DFT results

HSE06 run on TaTiPtAl3 [P63mc] finished: calculated energy band gap = 0.00 eV
PBEsol run on IrSr2O3, film, in (100) orientation,, around 7 Å in thickness, indices relative to the ordered structure's axes, outermost Ir exchanged for Rh finished: mean nearest-neighbour distance = 2.102 angstrom, thickness between the outermost atoms = 5.329 angstrom, nearest-neighbor distance between a substituted site and the rest of the film = 1.902 angstrom
LDA run on Ga2SeS, 2D slab finished: ionization potential (IP) = 5.94 eV
r2SCAN run on AuK2Cs3As2, film, in (11-20) orientation,, ~9 Å thick, indexed on the ordered crystal's axes finished: CBM depth below vacuum = 1.86 eV
optB88-vdW run on InSeS [P21/c], Hg substituting for In, 1 in 8 finished: calculated largest energy gap near the Fermi level = 0.965 eV, calculated E_LUMO − E_HOMO = 0.000 eV
PBEsol run on HfGa2-type Al2Ti, Ag on the Al site (next to 8 Al and 4 Ti), sublattice concentration 1/16 finished: ΔE_sub = 0.44 eV
r2SCAN run on orthorhombic Zr2ScP [Cmcm], Se on the P site, sublattice concentration 1/6 finished: density of electronic states g(E) within roughly 0.4 eV on either side of the Fermi level = 0.825 states/eV per atom
PET-OMat-S (machine-learned potential) run on tetragonal In3Au4Sb [I4/mmm], Al on the In site (site 1 of 2), sublattice concentration 1/12 finished: ΔE_sub = -0.08 eV
r2SCAN+D3(BJ)-ATM run on tetragonal Zn2Pd2Ca [I4/mmm], (100) face, 4.1 Å thick film finished: density of electronic states g(E) within roughly 0.2 eV on either side of the Fermi level = 0.380 states/eV per atom
Hartree-Fock run on Ga2Te2BrI [Cm], neutral Br vacancy, 36-atom cell finished: net μ_spin per cell = 1 μ_B, largest atomic spin magnetic moment = 0.321 μ_B
vdW-DF2 run on monoclinic Al5P4As [Cm], neutral vacancy on the Al sublattice (site 1 of 5), 50-atom supercell (remark: doubtful: the run may have ended in a false, metastable or unconverged electronic or spin state) finished: calculated largest energy gap near the Fermi level = 1.219 eV, calculated E_LUMO − E_HOMO = 0.041 eV
r2SCAN run on tetragonal CoCr2B2 [P4/mbm], (101) face, 7.8 Å thick film finished: work function = 4.11 eV
r2SCAN run on monoclinic Ni11HfP [C2/m] finished: unit-cell parameter a = 4.560 angstrom, unit cell dimension b = 11.35 angstrom, c = 5.976 angstrom
rVV10 run on Hf3Ti2Se9Te [P3m1], neutral Se vacancy (site 1 of 9), 45-atom cell finished: density of electronic states g(E) within roughly 0.4 eV on either side of the Fermi level = 0.417 states/eV per atom
PBEsol run on pyrochlore-type In2Si2O7, As on the O site (4-fold site), sublattice concentration 1/28 finished: net μ_spin per cell = 1 μ_B, largest atomic spin magnetic moment = 0.178 μ_B
r2SCAN+SOC run on Ba4CaAg [P4/mmm], (110) surface, 11.6 Å film finished: density of electronic states g(E) within roughly 0.2 eV on either side of the Fermi level = 1.290 states/eV per atom
HSE06 run on trigonal ZrHf5C6 [P-3m1], neutral H interstitial, 36-atom supercell finished: density of electronic states g(E) within roughly 0.4 eV on either side of the Fermi level = 0.095 states/eV per atom
HSE06 run on monoclinic HgCd7Se7Te [Cm], neutral vacancy on the Se sublattice (site 5 of 7), 32-atom supercell finished: calculated largest energy gap near the Fermi level = 1.379 eV, calculated E_LUMO − E_HOMO = 1.379 eV
HSE12s run on TaWV2S8 [Pmm2], neutral Ta-on-V antisite (site 2 of 2), 24-atom cell finished: net μ_spin per cell = 5.833 μ_B, largest atomic spin magnetic moment = 1.665 μ_B
HSE12 run on rhombohedral Ru2BiScO6 [R3], Al on the Sc site, sublattice concentration 1/4 (remark: doubtful: the average over energy may be far from the value at the Fermi level itself, and can even change the other way) finished: density of electronic states g(E) within roughly 0.4 eV on either side of the Fermi level = 0.216 states/eV per atom
DD-r2SCANH run on Ba3Zr2PbO9 [P-3m1] finished: calculated energy band gap = 5.18 eV
HSE06 run on Nb3V3Pt2 [R32], (10-10) surface, 4.0 Å film finished: work function = 3.80 eV
HSE06 run on Ti2WTa2C5 [R3m], neutral C vacancy (next to 3 Ta and 3 W), 40-atom cell finished: density of electronic states g(E) within roughly 0.4 eV on either side of the Fermi level = 0.268 states/eV per atom
HSE06 run on orthorhombic CrNb5 [Cmmm], neutral Cr-on-Nb antisite (site 3 of 3), 24-atom supercell finished: density of electronic states g(E) within roughly 0.4 eV on either side of the Fermi level = 0.994 states/eV per atom